The reaction Si-N + H2 → Si-H + H-N of one molecule with one Si-N bond in amorphous SiBCN with 8% H (modelled as Si28B24N54C8H10) (at one 1.77 Å bond picked as typical, with the attacked Si bonded to 4 N, and the leaving N to 1 B and 2 Si at angles of 110° and 130° to the bond, at the transition state) was studied in r2SCAN+rVV10 (remark: the glass is a bond-switching model; the highest of 2 saddles; the attacked bond doesn't fully break), where its net Bader charge of the silicon atom under attack equals 2.95 e, its q<sub>Bader</sub>(leaving N) equals -1.96 e, its Bader effective charge of the attacking H atom from the molecule equals -0.68 e and its Bader effective charge of the H atom that undergoes transfer equals 0.42 e.

The reaction Si-N + HBr → Si-Br + H-N of one molecule with one Si-N bond in amorphous SiCN:H with a hydrogen content of 39 at.% (simulation cell Si<sub>36</sub>N<sub>22</sub>C<sub>28</sub>H<sub>54</sub>) (at one 1.76 Å bond picked as typical, with the attacked Si bonded to 1 H, 1 N and 2 C, and the leaving N to 3 Si at angles of 106° and 117° to the bond, in the product) was studied in r2SCAN+rVV10 (remark: the glass is a bond-switching model), where its net Bader charge of the silicon atom under attack equals 2.67 e, its q<sub>Bader</sub>(leaving N) equals -1.96 e, its Bader charge on the Br atom of the molecule equals -0.70 e and its Bader effective charge of the H atom that undergoes transfer equals 0.42 e.

Within r2SCAN+rVV10, the reaction Si-O + HF → Si-F + H-O of one molecule with one Si-O bond in amorphous SiO2 of ordinary density, built by bond switching (at one 1.62 Å bond picked as typical, with the attacked Si bonded to 4 O, and the leaving O to 2 Si at an angle of 157° to the bond, with the molecule beside it, before it reacts) (remark: the glass is a bond-switching model) is found to have a net Bader charge of the silicon atom under attack of 3.27 e, a q<sub>Bader</sub>(leaving O) of -1.65 e, a Bader charge on the F atom of the molecule of -0.79 e and a Bader effective charge of the H atom that undergoes transfer of 0.75 e.

Within r2SCAN+rVV10, the reaction Si-CH3 + HCl → Si-Cl + CH4 of one molecule with one Si-CH3 bond in a-SiC:H with 42 at.% H (modeled as Si<sub>40</sub>C<sub>44</sub>H<sub>60</sub>) (at one 1.89 Å bond picked as typical, with the attacked Si bonded to 4 C, and the leaving C to 3 H and 1 Si at angles of 111°, 111° and 112° to the bond, at the transition state) (remark: the glass is a bond-switching model) is found to have a net Bader charge of the silicon atom under attack of 2.67 e, a q<sub>Bader</sub>(leaving C) of -0.56 e, a Bader charge on the Cl atom of the molecule of -0.68 e and a Bader effective charge of the H atom that undergoes transfer of 0.26 e.